TlNiO3 (Pnma)
functional: r2SCAN+U
resistivity times mean free path along worst axis: 42.4 ×10⁻¹⁶ Ω m²
spin polarisation of current: 100 %